MgAg₃Au in Cmcm by r2SCAN -> atomic volume 17.3 A^3/atom
Sr₅MgIn₄ in P4/mmm by r2SCAN -> atomic volume 34.0 A^3/atom
Mg₂NiRhSb₂ in Ibam by r2SCAN -> atomic volume 18.9 A^3/atom
Cr6GaSi in Pm-3 by r2SCAN -> atomic volume 12.4 A^3/atom